Computed values

Mg2GeS4 (space group Pnma), holes | r2SCAN + SOC | maximum S²σ/τ at 300 K: 10 ×10¹⁰ W/(m K² s) | maximum S²σ/τ at 600 K: 25 ×10¹⁰ W/(m K² s) | maximum S²σ/τ at 900 K: 33 ×10¹⁰ W/(m K² s)
cubic HfO2 (space group #225), hole carriers | HSE06 + SOC | maximum S²σ/τ at 300 K: 27 ×10¹⁰ W/(m K² s) | maximum S²σ/τ at 600 K: 78 ×10¹⁰ W/(m K² s) | maximum S²σ/τ at 900 K: 130 ×10¹⁰ W/(m K² s)
tetragonal LaO2SSc (space group #99), electron carriers | HSE06 + SOC | maximum S²σ/τ at 300 K: 9.2 ×10¹⁰ W/(m K² s) | maximum S²σ/τ at 600 K: 32 ×10¹⁰ W/(m K² s) | maximum S²σ/τ at 900 K: 56 ×10¹⁰ W/(m K² s)
monoclinic AsRhSb (space group #14), hole carriers | HSE06 + SOC | largest ratio of power factor to scattering time at 300 K with a thermopower of at least 100 μV/K in magnitude: 27 ×10¹⁰ W/(m K² s)
tetragonal HgO2Rb2 (space group #139), hole carriers | r2SCAN + SOC | maximum S²σ/τ at 300 K: 13 ×10¹⁰ W/(m K² s) | maximum S²σ/τ at 600 K: 25 ×10¹⁰ W/(m K² s) | maximum S²σ/τ at 900 K: 28 ×10¹⁰ W/(m K² s)
Cd4SeS3 (space group R3m), electrons | HSE06 + SOC | maximum S²σ/τ at 300 K: 1.6 ×10¹⁰ W/(m K² s) | maximum S²σ/τ at 600 K: 4.3 ×10¹⁰ W/(m K² s) | maximum S²σ/τ at 900 K: 7.8 ×10¹⁰ W/(m K² s)
K2Li(NH2)3 (space group P42/m), electrons | r2SCAN + SOC | maximum S²σ/τ at 300 K: 3.0 ×10¹⁰ W/(m K² s) | maximum S²σ/τ at 600 K: 8.4 ×10¹⁰ W/(m K² s) | maximum S²σ/τ at 900 K: 15 ×10¹⁰ W/(m K² s)
Zn2InO2(PO4) (space group C2/c), holes | HSE06 + SOC | maximum S²σ/τ at 300 K: 17 ×10¹⁰ W/(m K² s) | maximum S²σ/τ at 600 K: 27 ×10¹⁰ W/(m K² s) | maximum S²σ/τ at 900 K: 30 ×10¹⁰ W/(m K² s)
In2GeSe4 (space group C2/m), electrons | HSE06 + SOC | maximum S²σ/τ at 300 K: 11 ×10¹⁰ W/(m K² s) | maximum S²σ/τ at 600 K: 30 ×10¹⁰ W/(m K² s) | maximum S²σ/τ at 900 K: 51 ×10¹⁰ W/(m K² s)
tetragonal Ag2La2O2SeTe (space group #99), electron carriers | r2SCAN + SOC | largest ratio of power factor to scattering time at 600 K with a thermopower of at least 100 μV/K in magnitude: 5.5 ×10¹⁰ W/(m K² s) | largest ratio of power factor to scattering time at 900 K with a thermopower of at least 100 μV/K in magnitude: 9.7 ×10¹⁰ W/(m K² s)
BeSnP2 (space group I-42d), electrons | HSE06 + SOC | largest ratio of power factor to scattering time at 300 K with a thermopower of at least 100 μV/K in magnitude: 8.2 ×10¹⁰ W/(m K² s) | largest ratio of power factor to scattering time at 600 K with a thermopower of at least 100 μV/K in magnitude: 32 ×10¹⁰ W/(m K² s)
antifluorite Na2Te, electron carriers | HSE06 + SOC | maximum S²σ/τ at 300 K: 1.9 ×10¹⁰ W/(m K² s) | maximum S²σ/τ at 600 K: 5.4 ×10¹⁰ W/(m K² s) | maximum S²σ/τ at 900 K: 9.6 ×10¹⁰ W/(m K² s)